Calculated properties

gaseous Ta(NtBu), name: (tert-butylimido)tantalum | B2GP-PLYP-D3(BJ)//ωB97X-D3(BJ) (remark: not checked against measurements; spin-contaminated) | vertical electron affinity 0.11 eV | adiabatic electron affinity 0.22 eV | anion vertical detachment energy 0.30 eV
gaseous SnF2I, name: difluoroiodotin | r2SCAN-D4//ωB97X-D3(BJ) (remark: not checked against measurements; probably a little low, as the bonds to iodine come out too short) | vertical electron affinity 3.18 eV | anion vertical detachment energy 4.07 eV